Computed values

PbO₂ [Pnma, No. 62] by r2SCAN+rVV10 → width of the photon-energy range with indefinite permittivity 0.00 eV, CIELAB chroma C*ab 1, L* 54, red–green coordinate a* 0.00, b* value 0.0, fraction of incident solar radiation absorbed by a flat surface 77 %
PtSmSi [I4₁md, No. 109] by r²SCAN → shear modulus of elasticity 44 GPa, E-modulus 119 GPa
ordered MgSn₀.₅Ge₀.₅N₂ [Pc, No. 7], temperature: 300, bands: hse06, carriers: electrons, doping: 19 by r2SCAN's bands fitted to HSE06's (with spin-orbit coupling) → SOC-included HSE06 gap of the input bands 3.06 eV
Mg₂GeO₄ [Fd3̄m, No. 227], temperature: 300, mass of: Mg, mass: 58.7 by Boltzmann equation in PET-OMat, on a structure that the potential relaxed and DFT didn't, with Mg's mass set to 58.7 → relative coherence contribution to the lattice thermal conductivity at 300 K (BTE, machine-learned potential, mass of one element modified) 2.00 %, four-phonon scattering fraction for heat-carrying phonons at 300 K (BTE, MLIP, one element's mass changed) 3.0 %, mean free path Λ50 at which the normalized cumulative κ_lat reaches 0.5 (BTE with an ML potential, one element's mass modified, T = 300 K) 103.7 nm, lattice thermal conductivity along the a axis at 300 K from the Boltzmann transport equation using a machine learning interatomic potential, with the mass of one element altered 24.31 W/m-K, b-axis lattice thermal conductivity κ_lat at 300 K with mass substitution on one element (machine-learned interatomic potential, phonon BTE) 24.31 W/m-K, MLIP-based κph parallel to c at 300 K from the Peierls–Boltzmann equation, with one element assigned a different atomic mass 24.31 W/m-K
Mg2InPN4 [Pmn21] by HSE → computed direct gap Eg^dir 3.29 eV, crystal density 4.39 g/cm3, E_hull (compound itself excluded from the hull) 26 meV atom⁻¹
PtZnF₆ [R3̄, No. 148] by r²SCAN → net magnetization 0.0 μB per atom
In₁₀CuAgS₁₆ [P4̄m2, No. 115] by HSE → computed band gap 0.9 eV
(021)-oriented Pb₆S₅ surface [C2/m, No. 12] by r2SCAN+rVV10 → workfunction 3.4 eV
(0001)-oriented Pb₉Cl₂O₈F₁₆ surface [R3̄, No. 148] by r2SCAN+rVV10 → ionisation energy 8.7 eV
InGaS3 [P61], (11-22) surface by r2SCAN+rVV10 (remark: perhaps lowered by a distortion) → surface energy γ 0.6 J/m²
Ta₅TiC₄ [C2/m, No. 12] by r²SCAN → crystal density 13.15 g/cm3, E_hull (compound itself excluded from the hull) 77 meV atom⁻¹, cohesive energy 8.20 eV per atom, electronic DOS g(EF) 0.30 per eV per atom
pyrochlore Y2Ti2O7 [Fd-3m] by HSE → computed direct gap Eg^dir 4.56 eV, crystal density 5.02 g/cm3, E_hull (compound itself excluded from the hull) -5 meV atom⁻¹; vs measured: density 5.03 g/cm³ (pyrochlore, directly measured density)
Pd₂YSi [Pnma, No. 62] by r²SCAN → crystal density 7.81 g/cm3, E_hull (compound itself excluded from the hull) -12 meV atom⁻¹, cohesive energy 5.25 eV per atom, electronic DOS g(EF) 0.35 per eV per atom
InRhCa₄ [F4̄3m, No. 216], spin-orbit: if heavy by r²SCAN → phonon-limited resistivity at 300 K along the most conductive direction (r2SCAN, with any spin-orbit correction) 84.87 μΩ·cm, r2SCAN electrical resistivity anisotropy ratio (max/min, including any SOC correction) 1.00, Ziman resistivity ρe-ph at T = 77 K (r²SCAN plus SOC correction, if any) 17.93 μΩ·cm, d ln ρe-ph/dT at T = 300 K (r2SCAN, SOC-corrected where applicable) 0.344 % per K, electron transport relaxation time τtr at 300 K (Drude model, r2SCAN, incl. any SOC correction) 15.1 fs, unscreened free-carrier plasma energy (r2SCAN meta-GGA, any SOC correction included) 1.95 eV
In₈S [I4/mmm, No. 139] by r²SCAN → ratio of the two largest principal plasma energies (smaller/larger) 0.86, fraction of incident solar radiation absorbed by a flat surface 20 %, visible light transmittance of a film 200 nm thick 0.00 %, Q_LSP (−ε′/ε″) at 555 nm 1.24, reflectivity at 555 nm 78 %, absolute reflectance anisotropy between polarizations at 555 nm 13 points
Ti₃MgN₄ [Cmmm, No. 65] by r²SCAN → spread of the SC gap Δ(k) over the FS (r2SCAN, incl. any SOC correction) 62 %, London magnetic penetration depth of the defect-free crystal (r2SCAN plus any SOC correction) 49 nm, intrinsic coherence length ξ0 (r²SCAN, SOC-corrected where applicable) 85 nm, λep⟨(ħω)²⟩ in r²SCAN, including any correction for spin–orbit coupling 1100 meV², logarithmic average phonon frequency ω_log in r2SCAN, including any spin-orbit correction 32.6 meV, clean-limit depairing current density 49 MA/cm²
Ti₄GeN₂ [Cmcm, No. 63] by phonons alone in r2SCAN, at 300 K → electron mean free path λ at 300 K (r2SCAN, with any SOC correction) 4.5 nm, phonon contribution to the electrical resistivity at 300 K at the r2SCAN level, with any spin-orbit coupling (SOC) correction included 43.23 μΩ·cm
CaLi₂SiO₄ [I4̄2m, No. 121] by HSE → computed band gap 7.3 eV
(101)-oriented KNO₃ phase II surface by r2SCAN+rVV10 → surface energy γ 0.2 J/m²
zinc-blende CdS [F4̄3m, No. 216] by AMSET without the carriers' screening of phonons (r2SCAN's bands fitted to HSE06's, with spin-orbit coupling) → electron mobility at 600 K (AMSET) 86 cm² V⁻¹ s⁻¹, maximum n-type power factor at 600 K (AMSET) 3.4 μW/(cm K²), S (AMSET, ne = 10¹⁹ cm⁻³, T = 600 K) -176 uV/K, maximum figure of merit zT under electron doping at 600 K using an assumed lattice thermal conductivity 0.17, electron mobility μe at 600 K along the second-highest-mobility axis (AMSET) 86 cm² V⁻¹ s⁻¹, electron POP scattering rate at 600 K (undoped crystal) 100.5 per ps
NiSm₂As₂ [P6₃/mmc, No. 194] by r²SCAN → ρph(300 K) along the best-conducting direction (r2SCAN) 48.42 μΩ·cm
NaCl-type BaPo by PBEsol, with the gap widened to HSE06's → electronic part of the relative permittivity after widening the bandgap to that of HSE06 6.1, static dielectric constant ε0 with a scissor correction to the HSE06 gap 13.1
SnIn₂O₅ [I4₁/amd, No. 141] by r2SCAN, harmonic → r2SCAN wavenumber of the lowest Γ-point optical phonon (negative when imaginary) 59 cm^-1, r2SCAN frequency of the highest-lying Γ phonon before the LO-TO correction 808 cm^-1, lowest cell-doubling phonon frequency (r2SCAN, negative if imaginary) 35 cm^-1, max. imag. phonon freq. (r2SCAN, listed as negative, 0 if none) 0 cm^-1, ω_max (r2SCAN) 815 cm^-1, average phonon frequency (r2SCAN) 328 cm^-1
GdMg2Cu [Cmcm] by r²SCAN → largest site-resolved magnetic moment 7.20 μB, net magnetization 0.00 T, magnitude of the spin polarization at the Fermi level 0.00 %, min(E_non-FM) − EFM -5 meV per magnetic atom
ilmenite-type MgGeO₃ by r2SCAN+U → formation energy from the elements -2.4 eV per atom; vs measured: MgGeO3 (phase not stated): formation enthalpy -1208.3 kJ/mol (298 K)
Sn₂Pd₂Mg [P3̄m1, No. 164] by r²SCAN → K0 98 GPa
ordered Hf₀.₅Zr₀.₅Mo₂ [F4̄3m, No. 216] by isotropic Eliashberg theory in r2SCAN → isotropic Eliashberg Tc 0.0 K
(321)-oriented Sc₄Te₃ surface [I4̄3d, No. 220] by r²SCAN → surface energy γ 0.9 J/m²
Ca5Ga6O14 [Cmc21] by an optimally tuned hybrid (PBE-based, with a spin-orbit correction) → computed lowest direct band gap minus fundamental band gap from the optimally tuned hybrid 0.00 eV
Cs2IrOCl5 [I4mm], (100) surface by r²SCAN → surface energy γ 0.1 J/m²
CoFeZr [Imma, No. 74] by G0W0 from PBEsol → τe at 2 eV (G₀W₀, PBEsol starting point) 3.2 fs, electron inelastic mean free path at 2 eV (G0W0 on top of PBEsol) 1.0 nm, electron inelastic mean free path at 5 eV (G0W0 on top of PBEsol) 0.6 nm, hole lifetime at 2 eV (G0W0 on PBEsol) 3.1 fs, PBEsol+G₀W₀ inelastic mean free path (IMFP) of 2 eV holes 0.5 nm, ratio of majority-spin to minority-spin electron inelastic mean free paths at 2 eV (G0W0 on PBEsol) 2.21
ScY₂Ge₂ [P4/mbm, No. 127] by r2SCAN, for the best-conducting or the mean polarisation (remark: above a zero of ε1 at 0.68 eV that is too damped to count) → lowest plasmon energy for the electric field along the most conductive direction or averaged over directions 15.30 eV